{"formula": "alpha-magnesium orthosilicate", "case": "Mn(Mg), 4c site (0.22, 0.25, 0.49)", "xc": "r2SCAN with HSE06 band edges", "trap level Et − Ev (2+/1+) [eV]": 1.44, "trap depth Ec − Et (2+/1+) [eV]": 5.26, "trap level Et − Ev (1+/0) [eV]": 2.61, "trap depth Ec − Et (1+/0) [eV]": 4.08}